First-principles data

Task: estimate the r2SCAN meta-GGA result for monoclinic Rh6Al19 (#12).
Answer: total magnetic moment per atom 0.00 Bohr magnetons per atom